Q: What does r²SCAN give for Hf2ZrN4 (Fd-3m)?
A: The formation energy is -1.84 eV per atom.